When C8H18Cu3N12O6S2 [P-1, no. 2] is calculated with r2SCAN+rVV10, the elastic constant (C45) is 1.6 GPa, the elastic constant (C46) is 2.1 GPa and the elastic constant (C56) is 1.2 GPa. We ran r²SCAN on La2Pd6AuB [C2/m, no. 12] and found that its interband ε2 (3 eV) is 11 and its interband ε2 (5 eV) is 7.4. When VNi14Ga [P4/mmm, no. 123] is calculated with r²SCAN, the net magnetic moment is 0.41 μB/atom. We ran r2SCAN+rVV10 shifted to the HSE06 gap on AcBiAs2 [Pm, no. 6] and found that its refractive index at long wavelengths is 4.58, its electronic permittivity is 21.0, its refractive index at 589 nm is 4.65, its birefringence at long wavelengths is 1.591, its birefringence at 589 nm is 2.092 and its onset of direct absorption at 1 per μm is 0.62 eV. When Li2Ti2CoIrGe2 [P-4m2, no. 115] is calculated with HSE06, the calculated least direct gap is 2.04 eV, the calculated band gap with spin-orbit coupling is 1.59 eV and the calculated least direct gap with spin-orbit coupling is 2.00 eV. We ran r²SCAN on Mg6AlS8 [Fm-3m, no. 225] and found that its field gradient Vzz (Mg) is -0.17 ×10²¹ V/m², its field gradient's asymmetry (Mg) is 0.64, its quadrupole coupling size (Mg) is 0.809 MHz, its highest NQR line (Mg) is 0.227 MHz and its field gradient Vzz (Al) is 0.00 ×10²¹ V/m². When Ni2Pt8Ge [C2/m, no. 12] is calculated with r²SCAN, the states at Fermi level with spin-orbit coupling is 0.76 per eV per atom. We ran r2SCAN + SOC on strontium dialuminate [Pmn2_1, no. 31] and found that its r2SCAN gap with the coupling is 4.78 eV. When SrAl4O7 (C2/c) is measured, the optical gap is 5.11 eV (powder, doped with 15% Dy3+, combustion synthesis, UV absorption). When RbPuSeS [R3m, no. 160] is calculated with r2SCAN+rVV10, the mean Bader charge (Rb) is 0.79 e, the mean Bader charge (Pu) is 1.78 e, the mean Bader charge (Se) is -1.26 e and the mean Bader charge (S) is -1.32 e. When ScNiRuGa [F-43m, no. 216] is calculated with r²SCAN, the electrons per atom (filled shells, Ga 4s) is 1.2, the band centre from the Fermi level (filled shells, Ga 4s) is -7.44 eV, the electrons per atom (filled shells, Ga 4p) is 2.4 and the band centre from the Fermi level (filled shells, Ga 4p) is -3.55 eV. When Zr2Fe2Ni5 [C2/m, no. 12] is calculated with r²SCAN, the field gradient Vzz (Zr) is 4.27 ×10²¹ V/m², the field gradient's asymmetry (Zr) is 0.12, the quadrupole coupling size (Zr) is 18.2 MHz, the highest NQR line (Zr) is 5.44 MHz, the field gradient Vzz (Fe) is -5.98 ×10²¹ V/m² and the field gradient's asymmetry (Fe) is 0.17. When Nb2Cr2C3 [C2/m, no. 12] is calculated with r²SCAN, the resistivity times mean free path along worst axis is 27.8 ×10⁻¹⁶ Ω m². We ran HSE06 on Sr3GeO [Imma] and found that its calculated least direct gap is 0.59 eV and its calculated band gap with spin-orbit coupling is 0.56 eV. When FeS6F2 [P-1, no. 2] is calculated with r2SCAN+rVV10 shifted to the HSE06 gap, the calculated onset above band gap is 0.09 eV, the onset of direct absorption at 10 per μm is 3.20 eV, the direct absorption at 589 nm is 0.00 per μm and the efficiency of an ideal solar cell 0.5 μm thick by direct absorption is 12.4 %. We ran r²SCAN on In2Ga3Bi [C2/m] and found that its reflectance (450 nm) is 74 %, its reflectance (550 nm) is 73 %, its reflectance (633 nm) is 74 % and its reflectance (650 nm) is 74 %. We ran r²SCAN on IrPdSb [P2_1/m, no. 11] and found that its states at the Fermi level is 0.20 per eV per atom.